orthorhombic ordered Al0.5In0.5P0.25As0.75 [Amm2, no. 38] was studied in PBEsol, where its formation enthalpy equals -0.32 eV atom⁻¹.
Mo on the Ti site (Mo_Ti) in trigonal TiNbCN [P3m1, no. 156] (1 out of 9) was studied in LDA, where its density of states N(E) averaged over approximately E_F ± 0.4 eV equals 0.350 states/eV per atom.
the rhombohedral ordered InP0.5As0.5 (11-20) surface [R3m, no. 160] (film 8.6 angstroms in thickness) was studied in r²SCAN+D3(BJ), where its conduction band minimum below the vacuum level equals 4.02 eV.
Within PBE, P on the Ge site (P_Ge) in tetragonal ordered TiPtGe0.5Si0.5 [P-4m2, no. 115] (1 out of 4) is found to have a ΔE_sub of 0.67 eV.
Within r²SCAN+D4, a neutral S self-interstitial (S_i) in monoclinic Sb6SSe4Te4 [Cm, no. 8] (30 atoms per supercell, pure elements as reference) (remark: doubtful: it includes the strain energy of another functional's geometry) is found to have a defect formation energy of 1.03 eV.
Within LDA, N on the O site (N_O) in tetragonal BaPbAlTaO6 [I-4m2, no. 119] (1 out of 18) is found to have a calculated widest gap in the density of states around E_F of 2.170 eV and a calculated electronic gap between occupied and empty levels of 0.000 eV.
hexagonal Fe6PbBi [P-6m2, no. 187] was studied in PBEsol, where its magnetic moment equals 1.84 Bohr magnetons per atom.
A neutral N-on-C antisite in Ti2CN [R-3m] (32-atom cell, from the pure elements) was studied in PET-OMAD-S (machine-learned potential), where its defect formation energy equals -2.16 eV.
In the lab, undoped La2Ti2O7 (P21) shows an optical gap of 4.0 eV. Y on the La site (Y_La) (7-fold site) in orthorhombic La2Ti2O7 [Cmc21, no. 36] (1 out of 8) was studied in PBE0+D3(BJ), where its calculated widest gap in the density of states around E_F equals 5.334 eV and its calculated electronic gap between occupied and empty levels equals 5.334 eV.
Within r2SCAN, the (010) surface of NiAl3 [Pnma] (11.0 Å film) is found to have a density of states N(E) averaged over approximately E_F ± 0.2 eV of 0.312 states/eV per atom.
Within PBE, hexagonal ordered Zr1.5Hf0.5CrN3 [P-62m, no. 189] (remark: doubtful: it includes the strain energy of another functional's geometry) is found to have an alloy formation enthalpy from the P-6m2 parent compounds ZrHfN2 and ZrCrN2 of 2.261 meV/atom.
Within HSE06@PBE, the orthorhombic ordered Ge0.25Si0.75O2 (001) surface [Immm, no. 71] (film 9.1 angstroms in thickness) is found to have a conduction band minimum below the vacuum level of 4.74 eV.